{"formula": "[In(CH2N5)2(OH)(H2O)3] (solvent: water)", "case": "distorted octahedral, singlet, ligand bound by 2 ring N; ligand, in any protonation state: 5-aminotetrazolate", "xc": "B3LYP-D4/C-PCM with no outer waters", "highest ν_harm [1/cm]": 3808}
{"formula": "[Fe(C7H5O2)(H2O)5]²⁺ dissolved in water", "case": "octahedral, sextet, ligand bound by 1 carboxyl O; ligand, in any protonation state: benzoate", "xc": "B3LYP-D4/C-PCM with no outer waters", "highest ν_harm [1/cm]": 3799}
{"formula": "[Hf(C2H2O3)(OH)4]²⁻ in aqueous solution", "case": "distorted octahedral, singlet, ligand bound by 1 alcohol O and 1 carboxyl O; ligand, in any protonation state: glycolate", "xc": "B3LYP-D4/C-PCM with no outer waters", "highest ν_harm [1/cm]": 3845}
{"formula": "[Fe(C10H12N2O8)]²⁻ in aqueous solution", "case": "distorted octahedral, quintet, ligand bound by 2 amine N and 4 carboxyl O; ligand, in any protonation state: ethylenediaminetetraacetate", "xc": "B3LYP-D4/C-PCM with no outer waters", "highest ν_harm [1/cm]": 3120}
{"formula": "[Ge(C4H5O5)(OH)3] (solvent: water)", "case": "tetrahedral, singlet, ligand bound by 1 alcohol O, protonated at carboxyl O ×2; ligand, in any protonation state: L-malate", "xc": "B3LYP-D4/C-PCM with no outer waters", "highest ν_harm [1/cm]": 3793}
{"formula": "[TiO(C3H4O3)(OH)2]²⁻ in aqueous solution", "case": "distorted trigonal bipyramidal, singlet, ligand bound by 1 alcohol O and 1 carboxyl O; ligand, in any protonation state: L-lactate", "xc": "B3LYP-D4/C-PCM with no outer waters", "highest ν_harm [1/cm]": 3823}
{"formula": "[NiBr2(H2O)4] (solvent: water)", "case": "spin-1 octahedral complex", "xc": "B3LYP-D4/C-PCM with no outer waters", "highest ν_harm [1/cm]": 3806}
{"formula": "[Y(C2H5O7P2)(H2O)6] (solvent: water)", "case": "square antiprismatic, singlet, ligand bound by 2 phosphoryl O, protonated at alcohol O and phosphoryl O; ligand, in any protonation state: 1-hydroxyethane-1,1-diphosphonate", "xc": "B3LYP-D4/C-PCM with no outer waters", "highest ν_harm [1/cm]": 3846}
{"formula": "[Y(C6H5O2)(H2O)6]²⁺ dissolved in water", "case": "dodecahedral, singlet, ligand bound by 1 phenolic O and 1 phenolic OH, protonated at coordinated phenolic O; ligand, in any protonation state: catecholate", "xc": "B3LYP-D4/C-PCM with no outer waters", "highest ν_harm [1/cm]": 3841}
{"formula": "[Cu(C3H4N2)2(OH)(H2O)2]⁺ cation in water", "case": "square pyramidal, doublet, ligand bound by 2 ring N, protonated at ring N ×2; ligand, in any protonation state: imidazole", "xc": "B3LYP-D4/C-PCM with no outer waters", "highest ν_harm [1/cm]": 3845}
{"formula": "[Cu(NH3)(H2O)5]³⁺ in aqueous solution", "case": "spin-1 octahedral complex", "xc": "B3LYP-D4/C-PCM with no outer waters", "highest ν_harm [1/cm]": 3784}
{"formula": "Sc(C6H5O7)(OH)(H2O)3⁻ (aq)", "case": "distorted capped trigonal prismatic, singlet, ligand bound by 1 alcohol OH and 2 carboxyl O, protonated at coordinated alcohol O; ligand, in any protonation state: citrate", "xc": "B3LYP-D4/C-PCM with no outer waters", "highest ν_harm [1/cm]": 3839}